{"formula": "CH2 on clean Rh(111)", "case": "coverage 1.01 per nm², reacted: split into CH (on Rh) and H (on Rh), 1 C-H bond opened", "xc": "rev-vdW-DF2", "remark": "the same calculation in r2SCAN+rVV10 missed its lab check; other products may be lower", "ΔE_ads, reactive, from the gas phase (exothermic < 0) [eV]": -4.96}